Calculated properties

We ran HSE06 on r2SCAN+rVV10 geometries on Y-doped antipolar orthorhombic Pbca ZrO2 with 18.8% Y on the cation sites and 4.69% charge-compensating O vacancies on the O sites (zero stress, one Zr26Y6O61 special quasirandom structure (SQS)) (remark: not checked against measurements; the polar phase is strongly distorted; a more distorted form of the stress-free polar phase is lower; the antipolar phase is strongly distorted; a more distorted form of the stress-free antipolar phase is lower) and found that its HOMO energy relative to the polar Pca2_1 phase, anion-aligned is -0.01 eV and its ΔE_CBM vs polar Pca21 phase (anion alignment) is -0.04 eV.
When monoclinic (P21/c) Hf0.5Zr0.5O2 with Nb on 6.25% of the cation sites and N on 3.12% of the anion sites (stress-free, one quasi-random Hf15Zr15Nb2O62N2 cell) is calculated with HSE06 on r2SCAN+rVV10 geometries (remark: not checked against measurements), the HOMO energy relative to the polar Pca2_1 phase, anion-aligned is -0.06 eV and the ΔE_CBM vs polar Pca21 phase (anion alignment) is -0.13 eV.
When orthorhombic HfO2 (Pbcn, nonpolar) with cation substitution levels of 6.25% Gd and 3.12% Ti and a compensating O-site vacancy fraction of 1.56% (zero stress, one Hf29Gd2TiO63 special quasirandom structure (SQS)) is calculated with HSE06 on r2SCAN+rVV10 geometries (remark: not checked against measurements; 4f levels left out), the HOMO energy relative to the polar Pca2_1 phase, anion-aligned is -0.28 eV and the ΔE_CBM vs polar Pca21 phase (anion alignment) is 0.33 eV.
We ran HSE06 on r2SCAN+rVV10 geometries on (Y, Ta) co-doped monoclinic Hf0.5Zr0.5O2 (P21/c) with 3.12% Y and 3.12% Ta on the cation sites (zero stress, one Hf15Zr15YTaO64 special quasirandom structure (SQS)) (remark: not checked against measurements) and found that its HOMO energy relative to the polar Pca2_1 phase, anion-aligned is 0.01 eV and its ΔE_CBM vs polar Pca21 phase (anion alignment) is -0.11 eV.
We ran HSE06 on r2SCAN+rVV10 geometries on monoclinic (P21/c) HfO2 with Mn on 3.12% of the cation sites and compensating vacancies on 1.56% of the O sites (stress-free, one quasi-random Hf31MnO63 cell) (remark: not checked against measurements) and found that its HOMO energy relative to the polar Pca2_1 phase, anion-aligned is -0.02 eV and its ΔE_CBM vs polar Pca21 phase (anion alignment) is 0.20 eV.
When tetragonal (P42/nmc) HfO2 with Gd on 12.5% of the cation sites and Nb on 12.5% of the cation sites (stress-free, one quasi-random Hf24Gd4Nb4O64 cell) is calculated with HSE06 on r2SCAN+rVV10 geometries (remark: not checked against measurements; 4f levels left out), the HOMO energy relative to the polar Pca2_1 phase, anion-aligned is -0.07 eV and the ΔE_CBM vs polar Pca21 phase (anion alignment) is 0.16 eV.
We ran HSE06 on r2SCAN+rVV10 geometries on lanthanum and aluminum co-doped monoclinic ZrO2 (P21/c) on 6.25% and 6.25% of cation sites respectively, with 3.12% of O sites vacant for charge compensation (zero stress, one Zr28La2Al2O62 special quasirandom structure (SQS)) (remark: not checked against measurements; the polar phase is strongly distorted) and found that its HOMO energy relative to the polar Pca2_1 phase, anion-aligned is -0.01 eV and its ΔE_CBM vs polar Pca21 phase (anion alignment) is -0.05 eV.
We ran HSE06 on r2SCAN+rVV10 geometries on Hf0.5Zr0.5O2 in the orthorhombic Pbcn structure with 3.12% Al and 3.12% Ta substitution on the cation sublattice (zero stress, one Hf15Zr15AlTaO64 special quasirandom structure (SQS)) (remark: not checked against measurements) and found that its HOMO energy relative to the polar Pca2_1 phase, anion-aligned is -0.35 eV and its ΔE_CBM vs polar Pca21 phase (anion alignment) is 0.17 eV.